{"formula": "monoclinic ordered Zr2FePtSb0.5As1.5", "sg": "C2, monoclinic", "case": "-4.5% biaxial strain in the (100) plane", "xc": "DFT (r2SCAN)", "harmonic average of the effective mass of holes over crystal directions [m0]": 1.521, "E(ε) − E(0) [meV/atom]": 66.90, "mean in-plane stress (negative in compression) [GPa]": -13.34}
{"formula": "Ta3MnO8", "sg": "Cm", "case": "on the lattice of V3MnO8", "xc": "HISS", "largest on-site spin moment [μB]": 3.962}
{"formula": "hexagonal RbPbGeO3F", "sg": "P-6m2, hexagonal", "xc": "mBJ", "harmonic average of the effective mass of holes over crystal directions [m0]": 0.876}
{"formula": "LiIn3As2S2", "sg": "P-4m2", "xc": "DFT (PBEsol)", "calculated lowest direct bandgap [eV]": 0.332}
{"formula": "tetragonal TiCoIrCu", "sg": "P4222, tetragonal", "xc": "PET-OMat-S (machine-learned potential)", "remark": "without LO-TO splitting", "ω_max(Γ) [cm-1]": 338}
{"formula": "orthorhombic TaCo2B4", "sg": "Immm, orthorhombic", "xc": "DFT (PBEsol)", "average volume per atom [Å3/atom]": 8.3}
{"formula": "TiAu4", "sg": "I4/m", "case": "+3% uniaxial strain along [110]", "xc": "DFT (r2SCAN)", "average volume per atom [Å3/atom]": 17.0}
{"formula": "rhombohedral Co5Pd3", "sg": "R3m, rhombohedral", "case": "spins ferromagnetic", "xc": "DFT (PBEsol)", "formation energy per atom [eV per atom]": 0.10}